Within SevenNet-0 (machine-learned potential), ordered Cs₀.₅Na₀.₅Mg₀.₂₅Cd₀.₇₅Sb (Cm, no. 8) is found to have an aggregate shear-wave velocity VS of 1.332 km s⁻¹ and a Debye temperature ΘD from the average sound velocity of 135.1 K.
Within GGA-PBEsol, Y₂ScIrGa₃Sn₂ (Amm2, no. 38) is found to have an aggregate shear-wave velocity VS of 2.620 km s⁻¹ and a Debye temperature ΘD from the average sound velocity of 316.5 K.
Within MACE-MPA-0 (machine-learned potential), Rb4K2AsBi (P3m1) is found to have an aggregate shear-wave velocity VS of 1.069 km s⁻¹ and a Debye temperature ΘD from the average sound velocity of 99.37 K.
Within PET-OMat-S (machine-learned potential), Be₆Mn₈Si₆O₂₄SeS (P23, no. 195) (remark: not the ground state) is found to have an aggregate shear-wave velocity VS of 3.617 km s⁻¹ and a Debye temperature ΘD from the average sound velocity of 513.9 K.
ordered Cs₀.₂₅K₀.₇₅NaSe₀.₅Te₀.₅ (I4mm, no. 107) was studied in PET-OMat-S (machine-learned potential), where its aggregate shear-wave velocity VS equals 1.743 km s⁻¹ and its Debye temperature ΘD from the average sound velocity equals 177.9 K.
ordered BaSn₀.₇₅Si₀.₂₅Ge (P1, no. 1) was studied in PET-OMat-S (machine-learned potential), where its aggregate shear-wave velocity VS equals 1.925 km s⁻¹ and its Debye temperature ΘD from the average sound velocity equals 202.2 K.
Within PET-OMAD-S (machine-learned potential), Cu₄AuSn (C2, no. 5) is found to have an aggregate shear-wave velocity VS of 1.696 km s⁻¹ and a Debye temperature ΘD from the average sound velocity of 236.9 K.
Within MACE-MPA-0 (machine-learned potential), Ti3VZnAlC2 (Cm) is found to have an aggregate shear-wave velocity VS of 4.072 km s⁻¹ and a Debye temperature ΘD from the average sound velocity of 567.2 K.
Within GGA-PBEsol, Al2MnWO8 (Cmmm) is found to have an aggregate shear-wave velocity VS of 4.480 km s⁻¹ and a Debye temperature ΘD from the average sound velocity of 697.7 K.
Within MACE-MPA-0 (machine-learned potential), SrAs₂Se₃S (P1, no. 1) is found to have an aggregate shear-wave velocity VS of 1.435 km s⁻¹ and a Debye temperature ΘD from the average sound velocity of 154.0 K.
Within r2SCAN meta-GGA, KNaLi4Ag2I8 (Cm) is found to have an aggregate shear-wave velocity VS of 0.828 km s⁻¹ and a Debye temperature ΘD from the average sound velocity of 83.62 K.
MgBePbGeP₄ (I-4, no. 82) was studied in GGA-PBEsol, where its aggregate shear-wave velocity VS equals 2.910 km s⁻¹ and its Debye temperature ΘD from the average sound velocity equals 348.6 K.
Sr₆Se₂TeS₃ (Cm, no. 8) was studied in PET-OMAD-S (machine-learned potential), where its aggregate shear-wave velocity VS equals 2.576 km s⁻¹ and its Debye temperature ΘD from the average sound velocity equals 276.5 K.
Within MACE-MPA-0 (machine-learned potential), ordered Ba₀.₂₅Sr₀.₇₅Se₀.₇₅Te₀.₂₅ (Pmmm, no. 47) is found to have an aggregate shear-wave velocity VS of 2.267 km s⁻¹ and a Debye temperature ΘD from the average sound velocity of 229.9 K.
Within r2SCAN meta-GGA, Zr4Zn2ON (Amm2) is found to have an aggregate shear-wave velocity VS of 3.473 km s⁻¹ and a Debye temperature ΘD from the average sound velocity of 461.0 K.
Co₃Ga₂ (P4/mmm, no. 123) was studied in GGA-PBEsol, where its aggregate shear-wave velocity VS equals 2.910 km s⁻¹ and its Debye temperature ΘD from the average sound velocity equals 432.9 K.